ordered In$_{0.75}$Al$_{0.25}$As [I$\bar{4}$2m] by B3LYP -> calculated direct band gap 1.206 eV
ordered Ti$_{0.25}$Hf$_{0.25}$Zr$_{0.5}$ [P4/mmm] by hybrid DFT (HSE06) -> mean atomic volume 21.8 Å^3/atom
Ta$_{3}$Ti$_{2}$CN$_{4}$ [P$\bar{6}$m2], in the Ta$_{3}$V$_{2}$CN$_{4}$ lattice by hybrid DFT (HSE06) -> net magnetization 0.13 μB per atom
TiAlC$_{2}$ [P$\bar{6}$m2] by PET-OMat-S (machine-learned potential) -> formation enthalpy -0.07 eV atom⁻¹